r2SCAN meta-GGA predicts that Li2O2 (dilithium peroxide) (P-62m, #189) (at a temperature of 300 K) has a 3rd-order/2nd-order force ratio in percent for thermal displacements with classical statistics of 26, a four-phonon share of heat-carrying phonon scattering in per cent of 12 and a percentage of lattice thermal conductivity from wave-like tunnelling of 14.